First-principles data

- monoclinic LiSb$_4$Te$_7$ (Cm), spin-paired calculation: r2SCAN+rVV10 density 6.22 g/cm³, cohesion energy 2.70 eV/atom, DOS at E$_F$ 0.33 per eV per atom
- Sn3Te4 (Pm-3m): r2SCAN meta-GGA density 6.19 g/cm³, decomposition energy ΔE$_d$ (compound minus competing phases) 152 meV per atom, cohesion energy 2.78 eV/atom, DOS at E$_F$ 1.03 per eV per atom
- B1 MnO: r2SCAN+U density 5.38 g/cm³, decomposition energy ΔE$_d$ (compound minus competing phases) -60 meV per atom; vs expt.: density 5.36 g/cm³ (manganosite, specific gravity of mineral)
- trigonal LaFeTeO$_6$ (P$\bar{3}$1c): r2SCAN meta-GGA density 5.68 g/cm³, decomposition energy ΔE$_d$ (compound minus competing phases) -22 meV per atom, cohesion energy 5.21 eV/atom
- HoRu2SiC (Cmcm): r2SCAN meta-GGA density 9.14 g/cm³, decomposition energy ΔE$_d$ (compound minus competing phases) -72 meV per atom, DOS at E$_F$ 0.44 per eV per atom
- orthorhombic Fe$_2$Ni (Cmcm): r2SCAN meta-GGA density 8.15 g/cm³, decomposition energy ΔE$_d$ (compound minus competing phases) 37 meV per atom, cohesion energy 4.70 eV/atom, DOS at E$_F$ 0.41 per eV per atom
- orthorhombic AgSn$_3$Se$_4$ (Cmmm): r2SCAN+rVV10 density 6.55 g/cm³, decomposition energy ΔE$_d$ (compound minus competing phases) 37 meV per atom, cohesion energy 3.43 eV/atom, DOS at E$_F$ 0.41 per eV per atom
- CaY3Se4 (Cmmm): r2SCAN+rVV10 density 5.39 g/cm³, decomposition energy ΔE$_d$ (compound minus competing phases) 13 meV per atom, cohesion energy 5.36 eV/atom, DOS at E$_F$ 0.42 per eV per atom
- Ba4OF3 (R-3m): r2SCAN meta-GGA density 5.84 g/cm³, decomposition energy ΔE$_d$ (compound minus competing phases) 263 meV per atom, cohesion energy 4.49 eV/atom, DOS at E$_F$ 0.41 per eV per atom
- Ca2V3O8 (C2/m): r2SCAN+U+rVV10 density 3.87 g/cm³, decomposition energy ΔE$_d$ (compound minus competing phases) 26 meV per atom
- tetragonal Mn$_2$AlSi (I4/mmm): r2SCAN meta-GGA density 5.32 g/cm³, decomposition energy ΔE$_d$ (compound minus competing phases) 33 meV per atom, cohesion energy 3.99 eV/atom, DOS at E$_F$ 0.62 per eV per atom
- CaSnGeO5 (C2/c): r2SCAN meta-GGA density 5.03 g/cm³, decomposition energy ΔE$_d$ (compound minus competing phases) -16 meV per atom, cohesion energy 5.23 eV/atom
- rhombohedral Y$_2$Ni$_3$Ir (R$\bar{3}$m): DFT (PBEsol) density 9.80 g/cm³, decomposition energy ΔE$_d$ (compound minus competing phases) -12 meV per atom, DOS at E$_F$ 1.09 per eV per atom
- orthorhombic Rb$_2$Pd$_3$Se$_4$ (Fddd): r2SCAN+rVV10 density 5.67 g/cm³, decomposition energy ΔE$_d$ (compound minus competing phases) -58 meV per atom, cohesion energy 3.68 eV/atom
- monoclinic Ti$_3$SnO$_8$ (P2): r2SCAN meta-GGA density 5.07 g/cm³, decomposition energy ΔE$_d$ (compound minus competing phases) 23 meV per atom, cohesion energy 6.28 eV/atom
- monoclinic CuCrTeO$_6$ (P2$_1$): r2SCAN+U density 5.95 g/cm³, decomposition energy ΔE$_d$ (compound minus competing phases) 103 meV per atom, DOS at E$_F$ 0.02 per eV per atom
- cubic Ba$_3$Bi$_4$O$_{12}$ (Im$\bar{3}$m): r2SCAN meta-GGA density 7.63 g/cm³, decomposition energy ΔE$_d$ (compound minus competing phases) 21 meV per atom, cohesion energy 4.34 eV/atom, DOS at E$_F$ 0.08 per eV per atom
- monoclinic Gd$_3$BiO$_3$ (C2/m): r2SCAN meta-GGA density 8.81 g/cm³, decomposition energy ΔE$_d$ (compound minus competing phases) 8 meV per atom, cohesion energy 6.23 eV/atom
- orthorhombic Sr$_3$Cu$_4$Zn$_4$ (Immm): r2SCAN meta-GGA density 5.77 g/cm³, decomposition energy ΔE$_d$ (compound minus competing phases) 83 meV per atom, cohesion energy 2.54 eV/atom, DOS at E$_F$ 0.45 per eV per atom
- trigonal Cr$_2$UO$_6$ (P$\bar{3}$1m): r2SCAN meta-GGA density 7.29 g/cm³, decomposition energy ΔE$_d$ (compound minus competing phases) -18 meV per atom, cohesion energy 6.09 eV/atom; vs expt.: Cr2UO6 (phase not stated): density 7.31 g/cm³ (calculated from X-ray cell, powder X-ray diffraction)
- hexagonal CaNi$_3$Zn$_2$ (P6/mmm): r2SCAN+rVV10 density 6.69 g/cm³, decomposition energy ΔE$_d$ (compound minus competing phases) -5 meV per atom, cohesion energy 3.62 eV/atom, DOS at E$_F$ 0.53 per eV per atom
- monoclinic HoTa$_3$O$_9$ (P2$_1$/m): r2SCANh density 8.92 g/cm³, decomposition energy ΔE$_d$ (compound minus competing phases) 2 meV per atom
- MoTe4Br (P-1): r2SCAN+rVV10 density 6.22 g/cm³, decomposition energy ΔE$_d$ (compound minus competing phases) -12 meV per atom, cohesion energy 3.20 eV/atom
- monoclinic KSrBP$_2$O$_8$ (Cc): r2SCAN meta-GGA density 3.06 g/cm³, decomposition energy ΔE$_d$ (compound minus competing phases) -6 meV per atom, cohesion energy 5.69 eV/atom; vs expt.: KSrBP2O8 (tetragonal, I-42d): density 3.1 g/cm³ (calculated from X-ray cell)
- orthorhombic YNiAl$_4$ (Cmcm): r2SCAN meta-GGA density 4.15 g/cm³, decomposition energy ΔE$_d$ (compound minus competing phases) -3 meV per atom, cohesion energy 4.44 eV/atom, DOS at E$_F$ 0.32 per eV per atom
- orthorhombic Pb$_2$SnO$_4$ (Pbam): r2SCAN+rVV10 density 8.27 g/cm³, cohesion energy 4.59 eV/atom
- trigonal Mg$_3$Bi$_2$: optB86b-vdW density 5.82 g/cm³, decomposition energy ΔE$_d$ (compound minus competing phases) -47 meV per atom, DOS at E$_F$ 0.04 per eV per atom; vs expt.: density 5.945 g/cm³ (298 K)
- DyCuGa3 (I-4m2): r2SCAN meta-GGA density 8.32 g/cm³, decomposition energy ΔE$_d$ (compound minus competing phases) 12 meV per atom, DOS at E$_F$ 0.19 per eV per atom
- orthorhombic ZnGaPS (Pmn2$_1$): r2SCAN meta-GGA density 4.12 g/cm³, decomposition energy ΔE$_d$ (compound minus competing phases) 27 meV per atom, cohesion energy 3.39 eV/atom
- La6FeTl2 (P-62m): r2SCAN+rVV10 density 7.69 g/cm³, decomposition energy ΔE$_d$ (compound minus competing phases) 49 meV per atom, cohesion energy 4.14 eV/atom, DOS at E$_F$ 0.60 per eV per atom
- monoclinic LiBeN (P2$_1$/c): r2SCAN meta-GGA density 1.97 g/cm³, decomposition energy ΔE$_d$ (compound minus competing phases) -84 meV per atom, cohesion energy 4.39 eV/atom
- orthorhombic GeS$_2$ (Ibam): r2SCAN+rVV10 density 2.94 g/cm³, decomposition energy ΔE$_d$ (compound minus competing phases) 39 meV per atom, cohesion energy 3.77 eV/atom; vs expt.: GeS2 (phase not stated): density 2.9 g/cm³, cohesive energy 3.63 eV per atom (heats of formation)